Simulation summary

| formula | symmetry | system | functional | remark | γ_surf [J/m²] |
|---|---|---|---|---|---|
| Au₅Ga | P6₃/mcm, no. 193 | (11-20) slab | r2SCAN meta-GGA | - | 0.8 |
| Ir₂Lu₅ | C2/c, no. 15 | (11-1) slab | r2SCAN meta-GGA | - | 1.3 |
| L21 CuNi₂Sb | - | (110) slab, spin polarization neglected | r2SCAN meta-GGA | - | 1.1 |
| LaScAu | Pnma | (001) surface | r2SCAN meta-GGA | - | 1.1 |
| CaPdH | Cmcm | (041) surface | r2SCAN meta-GGA | - | 0.9 |
| CsP₂Pt₂ | I4/mmm, no. 139 | (105) slab | r²SCAN+rVV10 | perhaps lowered by a distortion | 0.5 |
| yttrium monohydride | P4₂/mmc, no. 131 | (100) slab | r²SCAN+rVV10 | - | 1.2 |
| BaIr₄Sr | F-43m, no. 216 | (210) slab | GGA-PBE | - | 1.0 |
| GaLaMg | P-62m, no. 189 | (11-21) slab | r²SCAN+rVV10 | - | 1.1 |
| TiW₃ | Immm, no. 71 | (112) slab | r2SCAN meta-GGA | - | 3.1 |
| Al₄BaPt₃ | P4/mmm, no. 123 | (102) slab | r2SCAN meta-GGA | - | 1.0 |
| BSc₃Te | Pm-3m, no. 221 | (100) slab | r²SCAN+rVV10 | - | 1.1 |
| AlLa₂Ru₂ | C2/c, no. 15 | (111) slab | r2SCAN meta-GGA | perhaps lowered by a distortion | 1.1 |
| CuS₇SnTb₃ | P6₃, no. 173 | (10-10) slab | r2SCAN meta-GGA | - | 0.6 |
| CaPtBi | F-43m | (110) surface | r²SCAN+rVV10 | - | 0.9 |
| Al₂BaGe₂ | I4/mmm, no. 139 | (103) slab | r2SCAN meta-GGA | - | 0.6 |
| BaIr2Al2 | P4/nmm | (103) surface | GGA-PBE | - | 1.0 |
| Ge₃PrRh | I4mm, no. 107 | (101) slab | r2SCAN meta-GGA | - | 1.2 |
| As₂La₃Sb | P4/nmm, no. 129 | (110) slab | r²SCAN+rVV10 | - | 0.7 |
| CaScPd2 | Fm-3m | (331) surface | GGA-PBE | - | 0.9 |
| BaIn2GeTe6 | I422 | (100) surface | r²SCAN+rVV10 | - | 0.3 |
| CsIr₂PS | I4mm, no. 107 | (001) slab | GGA-PBE | - | 0.2 |
| CHf₄S | Pnma, no. 62 | (100) slab | r2SCAN meta-GGA | - | 1.3 |
| Cs₃Cu₄Se₄ | P2/m, no. 10 | (100) slab | GGA-PBE | - | 0.2 |